Simulation summary

Crystal	Symmetry	Case	Functional	Remark	Result
orthorhombic N3NbTi2(001) surface	Immm	13.7 Å film	PBE	-	density of states within about 0.2 eV of the Fermi level 0.423 states/eV per atom
trigonal ordered ZnS0.5Se0.5(11-20) surface	P3m1	7.8 Å film	PBEsol+D3(BJ)	doubtful: it includes the strain energy of another functional's geometry	surface energy 0.65 J/m²
monoclinic ordered Sc0.5Al0.5N	Cm	-	vdW-DF-cx	-	calculated band gap 0.73 eV
1T-hafnium disulphide	-	-	r2SCAN+D3(BJ)	-	hole mass (harmonic mean over directions) 0.781 m_e
tetragonal AsLaMn(100) surface	P4/nmm	4.0 Å film	r2SCAN+rVV10	doubtful	density of states within about 0.2 eV of the Fermi level 0.245 states/eV per atom; spin polarisation near the Fermi level 53.86 %
zinc-blende ZnO	-	neutral vacant O site, 32-atom cell, Zn-rich	PBE	doubtful: it includes the strain energy of another functional's geometry	formation energy 0.38 eV
trigonal HfS6Zr2	P-3m1	-	LDA	-	volume 18.0 Å³ per atom
trigonal GaIn2Sb3	P3m1	-	PBEsol	-	bulk modulus 45 GPa